First-principles data

1. TlGaPAs (P3m1): PBEsol+D3(BJ) (remark: doubtful) density of states within about 0.2 eV of the Fermi energy 0.040 states/eV per atom
2. WC-type TaC (P-6m2): PBE density of states within about 0.2 eV of the Fermi energy 0.839 states/eV per atom, Fermi velocity averaged over the Fermi surface 3.634 10⁵ m/s
3. WC-type NbN, -0.5% equibiaxial strain in (0001): LDA density of states within about 0.2 eV of the Fermi energy 0.119 states/eV per atom, energy difference ΔE with respect to the unstrained lattice 1.305 meV atom⁻¹, avg. in-plane stress (+ = tension) -4.068 GPa
4. PdNiSi (P-62m), +2% biaxial strain in the (11-20) plane: PBE density of states within about 0.2 eV of the Fermi energy 0.259 states/eV per atom, energy difference ΔE with respect to the unstrained lattice 6.739 meV atom⁻¹, avg. in-plane stress (+ = tension) 3.997 GPa
5. L12 Fe3Ni: PBE density of states within about 0.2 eV of the Fermi energy 1.216 states/eV per atom, Fermi velocity averaged over the Fermi surface 2.811 10⁵ m/s, spin polarisation in the vicinity of the Fermi level -58.61 %, largest atomic spin magnetic moment 2.577 μB
6. Ag2PdSn (Pm), -1% equibiaxial strain in (001): PBE density of states within about 0.2 eV of the Fermi energy 0.387 states/eV per atom, energy difference ΔE with respect to the unstrained lattice 1.294 meV atom⁻¹, avg. in-plane stress (+ = tension) -1.158 GPa
7. CuZnO2 (P-6m2): r²SCAN density of states within about 0.2 eV of the Fermi energy 0.239 states/eV per atom, Fermi velocity averaged over the Fermi surface 3.639 10⁵ m/s, spin polarisation in the vicinity of the Fermi level -69.51 %
8. HfZrN2 (P4/mmm): PBEsol density of states within about 0.2 eV of the Fermi energy 0.307 states/eV per atom, Fermi velocity averaged over the Fermi surface 10.16 10⁵ m/s, polycrystalline shear modulus in the Voigt-Reuss-Hill approximation 164.4 GPa, Young's modulus (Voigt–Reuss–Hill average) 411.8 GPa, second-order elastic constant C11 488.9 GPa, second-order elastic constant C12 238.2 GPa
9. Hg5Sn (R32), uniaxial [0001] strain of -1.5%: PBE density of states within about 0.2 eV of the Fermi energy 0.353 states/eV per atom
10. rock-salt SiC (Fm-3m): RPBE density of states within about 0.2 eV of the Fermi energy 0.144 states/eV per atom
11. Hf3Zr2N5 (I4/mmm): LDA density of states within about 0.2 eV of the Fermi energy 0.312 states/eV per atom
12. Li2PbSn (P4/mmm), uniaxial [110] strain of -1.5%: rVV10 (remark: doubtful: the k-mesh, or the interpolation on it, may be too coarse) density of states within about 0.2 eV of the Fermi energy 0.401 states/eV per atom, Fermi velocity averaged over the Fermi surface 9.709 10⁵ m/s